Computed values

1. α-cristobalite SiO2(101) with 4.9 single silanols per nm², reaction O-Hf(C5H5)(OH)2* + H2O → O-Hf(OH)3* + CpH (co-reactant's ligand exchange; following O-H* + HfCp(NMe2)3 → O-Hf(C5H5)(NMe2)2* + HNMe2 and then O-Hf(C5H5)(NMe2)2* + H2O → O-Hf(C5H5)(NMe2)(OH)* + HNMe2 and then O-Hf(C5H5)(NMe2)(OH)* + H2O → O-Hf(C5H5)(OH)2* + HNMe2; the grafted Hf is bonded to one O of the surface), 1.63 nm² cell: r²SCAN+rVV10 TS distance between the H and C atoms that become bonded 1.35 Å, TS distance between the Hf and O atoms that become bonded 2.08 Å, R(O-H) in the transition-state geometry, bond broken 1.31 Å, TS bond length r(Hf–C), shortest of 5 bonds broken in the reaction 2.58 Å, length of the longest of 5 scissile Hf–C bonds in the TS geometry 3.66 Å, lower bound on ν<sub>imag</sub> at the transition state 922 cm⁻¹
2. β-Si<sub>3</sub>N<sub>4</sub>(0001) surface with 6.0 NH<sub>2</sub>/nm² and 6.0 NH/nm², reaction N-H* + ZnEt2 → N-ZnEt* + C2H6 (first ligand exchange), surface supercell of 1.50 nm²: r²SCAN+rVV10 TS distance between the H and C atoms that become bonded 1.48 Å, TS distance between the Zn and N atoms that become bonded 2.00 Å, R(N-H) in the transition-state geometry, bond broken 1.29 Å, R(Zn-C) in the transition-state geometry, bond broken 2.29 Å, lower bound on ν<sub>imag</sub> at the transition state 1440 cm⁻¹